Computed values

Pb7SnS8 [Fm-3m] / evGW@r²SCAN (remark: doubtful: the gap is so narrow that the bands may be crossed or inverted) / calculated smallest valence-to-conduction band gap at the same k-point: 0.089 eV